DFT results

- substitutional Al on the Ni site at the Σ3 (111)[1-10] symmetric tilt grain boundary of CsCl-type NiAl, antisite coverage of 1 atom per 0.57 nm²: DFT (r2SCAN) (remark: not checked against measurements; a lower, rearranged form isn't counted) segregation energy at the free surface minus that at the interface per antisite atom (both negative if bound), for the most stable site on either fracture surface -1.20 eV, change in W_sep per unit area, antisite at its most stable site on whichever fracture surface it prefers -0.34 J/m^2, ΔE_seg^s, bulk NiAl substitutional site → most stable site on either fracture surface, antisite atom (negative if segregation is favored) -1.90 eV
- Al-substituting Ir at the [001] symmetric tilt Σ5 (310) grain boundary in CsCl-type IrAl, antisite coverage of 1 atom per 0.85 nm²: DFT-PBEsol (remark: not checked against measurements) segregation energy at the free surface minus that at the interface per antisite atom (both negative if bound), for the most stable site on either fracture surface 1.32 eV
- Al substituting for Cu at the coincidence interface of Al-terminated θ-CuAl2(001) with Ti(0001), a single antisite atom per 1.08 nm², 3:15 in-plane cell ratio, misoriented by 15°, Ti strained 0.1%/-3.6%: DFT-PBEsol (remark: the same calculation in r2SCAN missed its lab check; an idealized interface, with no sites tried inside the Ti; the partner has distorted; the interface was relaxed in a higher electronic state; the conductor would break within itself first) Rice-Wang change in the work of separation per antisite atom, antisite on the Ti fracture surface (negative if embrittling) 0.76 eV
- Si_W at the (114)[1-10] symmetric tilt grain boundary in C11b WSi2, antisite coverage of 1 atom per 0.82 nm²: DFT (r2SCAN) (remark: not checked against measurements) segregation energy at the free surface minus that at the interface per antisite atom (both negative if bound), for the most stable site on either fracture surface -2.10 eV, change in W_sep per unit area, antisite at its most stable site on whichever fracture surface it prefers -0.41 J/m^2, ΔE_seg^s, bulk WSi2 substitutional site → most stable site on either fracture surface, antisite atom (negative if segregation is favored) -5.13 eV
- Cu_Al substitution at the CSL Σ5 (310)[001] symmetric tilt boundary in θ CuAl2, antisite coverage of 1 atom per 0.91 nm²: DFT (r2SCAN) (remark: not checked against measurements) segregation energy at the free surface minus that at the interface per antisite atom (both negative if bound), for the most stable site on either fracture surface 0.18 eV, change in W_sep per unit area, antisite at its most stable site on whichever fracture surface it prefers 0.03 J/m^2, ΔE_seg^s, bulk CuAl2 substitutional site → most stable site on either fracture surface, antisite atom (negative if segregation is favored) -0.40 eV
- Co substituting for Si at the coincidence interface of B20 CoSi(001) with bcc Ta(110), a single antisite atom per 1.15 nm², 6:15 in-plane cell ratio, misoriented by 1°, Ta strained 2.7%/-3.2%: RPBE (remark: the same calculation in r2SCAN missed its lab check; an idealized interface, with no sites tried inside the Ta; a lower structure may exist; the interface was relaxed in a higher electronic state; the host has moments that may be an artifact; the conductor would break within itself first) change in work of separation per antisite atom from the Rice–Wang model, antisite on the CoSi fracture surface, negative for embrittlement 0.65 eV
- Si substituting for Ti at the coincidence interface of C54 TiSi2(001) with Ru(0001), one antisite atom per 0.79 nm², matched at 1:3 surface cells, rotated by 29.9°, Ru strained by 2% and 1.4%, with a the shortest axis and c the longest: DFT (r2SCAN) (remark: this method missed its lab check; an idealized interface, with no sites tried inside the Ru; the conductor would break within itself first) Rice-Wang change in the work of separation per antisite atom, antisite on the Ru fracture surface (negative if embrittling) -1.71 eV, change in the work of separation per area (antisite atom on the Ru fracture surface) -0.35 J/m²
- Si substituted for Ni at the Σ3 (111)[1-10] STGB in cubic fluorite-type NiSi2, antisite coverage of 1 atom per 0.88 nm²: DFT-PBEsol (remark: not checked against measurements) segregation energy at the free surface minus that at the interface per antisite atom (both negative if bound), for the most stable site on either fracture surface 0.20 eV
- W substituting for Si at the tetragonal WSi2(110)/N-terminated TiN(111) coincidence interface, 1 antisite/0.71 nm², 4:9 surface-cell match, twist angle 0.2°, strain in TiN of 1.2% and 0.4%: RPBE (remark: the same calculation in r2SCAN missed its lab check; an idealized interface, with no sites tried inside the TiN) change in work of separation per antisite atom from the Rice–Wang model, antisite on the TiN fracture surface, negative for embrittlement 0.85 eV
- Si substituting for Mo at the coincidence interface of tetragonal MoSi2(110) with TiN(001), one antisite atom per 1.06 nm², matched at 6:12 surface cells, rotated by 1.7°, TiN strained by 2.7% and -3.8%: DFT-PBEsol (remark: the same calculation in r2SCAN missed its lab check; an idealized interface, with no sites tried inside the TiN) change in work of separation per antisite atom from the Rice–Wang model, antisite on the TiN fracture surface, negative for embrittlement 0.37 eV
- Ni replacing Si at the (110) twin boundary in NiSi with the MnP structure, antisite coverage of 1 atom per 0.68 nm²: DFT-PBEsol (remark: not checked against measurements; the fracture surfaces are metastable) E_seg(free surface) − E_seg(interface) per antisite atom in the Rice-Wang model, with E_seg negative if bound and the surface site the one left by cleavage 0.33 eV
- substitutional Rh on the Al site at the Σ3 (112)[1-10] symmetric tilt grain boundary of CsCl-type RhAl, antisite coverage of 1 atom per 0.87 nm²: DFT-PBEsol (remark: not checked against measurements) segregation energy at the free surface minus that at the interface per antisite atom (both negative if bound), for the most stable site on either fracture surface 0.97 eV